DFT results

## corundum (aluminum oxide), F_O-H_i complex, charge-state-specific ground-state geometry
DFT-r2SCAN results
remark: not checked against measurements
relaxation volume ΔV_rel of the -2 charge state, Fermi energy at the valence band edge: 14.7 Å^3
trace of the relaxation volume tensor for q = -2, EF at the CBM: -1.2 Å^3
rate of change of the formation energy with equibiaxial tensile strain in (001), charge -2, Fermi level at the top of the valence band: -676 meV/%
lowest slope of formation energy vs. tensile strain among defect orientations, uniaxial stress along [100], charge -2, Fermi level at the valence band maximum: -339 meV/%
formation energy change per unit tensile strain under [100] uniaxial stress, highest value over orientations, q = -2, EF at the valence band maximum: -106 meV/%

## amorphous In-Ga-Zn-O (In:Ga:Zn = 5:1:3), In atom (neighbours O at 2.14, 2.18, 2.27, 2.28, 2.31 and 2.33 Å; nearest metal In at 3.15 Å; 4.12 Å from the defect) at an O vacancy (charge +1; the missing O was bonded to 4 In; nearest metals In at 2.0 Å, In at 2.0 Å, In at 2.3 Å, In at 3.6 Å and In at 3.7 Å)
HSE06 on r2SCAN geometries results
remark: a learned potential made the glass; it may ionize in a larger cell; this form is never the stable one in HSE06
local s spin magnetization inside the PAW sphere: 0.004 electrons
atomic p spin population (PAW sphere): 0.000 electrons
l = 2 spin population in the atom's PAW augmentation sphere: 0.001 electrons

## bare (100) face of TiN, reaction RuCp2 → C10H9Ru* + H* (by C-H scission, on the surface's metal atoms; RuCp2 = bis(cyclopentadienyl)ruthenium) at a full inhibitor layer of butanethiol (bound by BuSH → C4H9S* + ½ H2; 5.6 per nm²), 1.78 nm² supercell
rev-vdW-DF2//r2SCAN+rVV10 results
remark: not checked against measurements; from a constrained structure, not a true saddle; the inhibitors move aside, over an unknown barrier; the reference layer relaxed to a lower form
transition-state energy relative to the separated reactants: 5.69 eV
activation energy from the adsorbed state: 6.08 eV
increase in TS energy caused by the inhibitor, relative to the uninhibited surface, each at its best site: 4.85 eV

## amorphous In-Ga-Zn oxide (In:Ga:Zn = 3:2:1), O atom (bonded to 2 In, 1 Ga and 1 Zn; 2.73 Å from the defect) at interstitial H (charge -1; as H on metal; nearest metals In at 1.7 Å, Zn at 2.8 Å, In at 3.1 Å, Ga at 3.2 Å and Ga at 3.2 Å)
DFT-r2SCAN results
remark: not checked against measurements; a learned potential made the glass; usually not the lowest form at this charge; without the cell's charged background, about 0.2 eV higher per unit of positive charge; with the core hole its sign may differ
O 1s XPS binding energy shift (initial-state approximation) referenced to the mean of all O sites in the defect-free film: -0.01 eV
initial-state O 1s core-level shift (CLS) from the same atom's binding energy in the pristine structure: -0.08 eV

## amorphous SiO2 with a surface OH density of 4.1 nm⁻², O atom (in C7H8OSi; bonded to C and Si; accepting an H bond from O) of the adsorbed product of the step O-H* + O-SiPh(OMe)2* → (O)2SiPh(OMe)* + MeOH (earlier: SiPh(OMe)3 binds at O-H and loses OMe as MeOH), 0.69 nm⁻² coverage
r2SCAN+rVV10 results
remark: one small patch, and a learned potential made the glass; the surface is metastable, as it has a lower form; the product may have lower forms
d_O-C: 1.44 Å
d_O-Si: 1.63 Å
H···A hydrogen-bond length (accepted from O): 1.99 Å
perpendicular height above the outermost heavy atom of the adsorbate-free substrate: 0.7 Å

## beta-silicon nitride (P63/m), Al_Si-Vac_N complex, charge +1, spin 1/2, on the N site with 3 Si at a mean 1.73 Å, about Cs symmetry, nucleus: N with 2 Si at 1.72 Å and 1 Al at 1.77 Å, 3.21 Å from the atom with the most spin
DFT-HSE06 results
remark: this charge is never the stable one
nitrogen-14 hyperfine interaction tensor eigenvalue closest to zero: 3.96 MHz
¹⁴N principal hyperfine coupling constant (middle by magnitude): 4.01 MHz
¹⁴N hyperfine A-tensor eigenvalue with the largest absolute value: 6.91 MHz
core spin-polarisation contribution to the ¹⁴N Fermi contact term: -0.79 MHz

## rs-MgO (16-f.u. supercell, 6 Mg replaced with Be), minimum-energy configuration among those sampled, fully optimized, P1 symmetry, a ≤ b ≤ c in pseudocubic notation
r2SCAN+rVV10 results
remark: this method missed its lab check; the rock-salt cell is probably only metastable; the rock-salt cell is far from its ideal form
polar soft-mode frequency ωSM along a: 437 cm^-1
soft-mode frequency along the b axis: 610 cm^-1
soft TO mode frequency for E ∥ c: 163 cm^-1
fraction of the a-axis ionic permittivity due to the soft mode: 0.08
soft-mode fraction of the ionic dielectric constant along b: 0.07
relative contribution of the soft mode to the lattice dielectric constant along c: 0.20

## asymmetric 38.8° grain boundary (-8 -11 10)/(16 -5 -2) (Σ95) in CsCl-type NiAl
DFT-r2SCAN results
largest Voronoi-vertex distance to the nearest nucleus: 2.02 Å

## pair of neutral Cr and Ga atoms in vacuum, Φ = V/VC, with VC the bare-nucleus Coulomb repulsion, lowest electronic state found
scalar-relativistic r2SCAN results
remark: not checked against measurements
screening function at an interatomic distance of 2 Å: 5.68e-05
screening function at an interatomic distance of 2.2 Å: -0.000106
screening function at an interatomic distance of 2.4 Å: -0.000210

## bare Rh(111), O atom (bonded to C; O-C 1.14 Å; one of 2 alike) of intact adsorbed dicobalt hexacarbonyl tert-butylacetylene, coverage 1.01 per nm²
r2SCAN ΔSCF on r2SCAN+rVV10 geometries results
remark: not checked against measurements; at best metastable, as a reacted form is lower
core-level O 1s binding-energy shift (relative to O bonded to C in gaseous CCTBA, after adding the adsorbate-free surface's work function): -1.73 eV
initial-state part of the O 1s shift (relative to O bonded to C in gaseous CCTBA, after adding the adsorbate-free surface's work function): 0.33 eV
final-state (screening) part of the O 1s shift (relative to O bonded to C in gaseous CCTBA, after adding the adsorbate-free surface's work function): -2.06 eV

## an extra Mo atom in amorphous Zn2SiO4, charge +3, mean over cells' lowest sites
DFT-r2SCAN results
remark: this method missed its lab check; a learned potential made the glass
nearest-neighbor distance of Mo: 2.07 Å

## a-HfO2/a-SiO2 interface with a nearby oxygen vacancy, d = 0.3 Å from interface 1 into a-HfO2, first shell 1 Hf / 1 Si
HISS results
remark: one site in one model; a lower structure may be missing; the same calculation in HSE06 missed its lab check
spacing of the (q/q−1) and (q+1/q) charge transition levels, U_eff = ε(q/q−1) − ε(q+1/q), at q = +1: -1.61 eV

## non-crystalline InGaZnO4 formed by cooling at 3 kelvin per picosecond, O atom (neighbours Ga at 2.02 Å (which has 5 O), In at 2.12 Å (5 O), In at 2.18 Å (6 O), Zn at 2.20 Å (5 O)), quenched structure 3, no defects, broadening of 1 eV, energy axis shifted so the ZnO peak matches experiment
r2SCAN with half a core hole results
remark: not checked against measurements; a learned potential made the glass
σ_peak (O K-edge absorption, 1st of 4 peaks): 1.01 Mb
X-ray absorption cross-section σ at the 2nd of 4 O K-edge peaks: 0.89 Mb
photoabsorption cross-section σ at the 3rd of 4 O K-edge peaks: 0.87 Mb
cross section at the 4th of 4 maxima in the O K-edge XANES: 1.13 Mb

## 4H-silicon carbide (P63mc), Mn_Si, 4H polytype, charge 0, spin 3/2, on the hexagonal site of Si, about C3v symmetry, nucleus: Si with 4 C at 1.87 to 1.89 Å, 3.12 Å from the atom with the most spin, mean of 3 alike
DD-PBE0 on HSE06 geometries results
remark: may be spin-contaminated
integrated spin magnetization in the atom's Voronoi volume: 0.023 electrons

## atomic H adsorbed on Ru(0001) precovered with 1.3 chd per nm², 1.59 nm² cell, chd: 1,3-cyclohexadiene
RPBE//rev-vdW-DF2 results
remark: the same calculation in rev-vdW-DF2 missed its lab check on clean surfaces; the search may have missed a lower arrangement of the layer
formation energy relative to H2(g): -0.45 eV

## F-decorated O vacancy near the interface of amorphous HfO2 on amorphous In3GaZn2O8, distance from interface 1 into the amorphous HfO2: 0.8 Å
DFT-HSE06 results
remark: one site in one model
net spin moment, q = +1: 0.00 Bohr magnetons
length of the shortest bond formed by the F atom, with Hf, charge state +1: 2.247 Å
IAO atomic charge of F for the defect in charge state +1: -0.51 e